First-principles data

formula; space group; method; calculated band gap [eV]
SrPdPuO6; No. 163; HSE; 2.58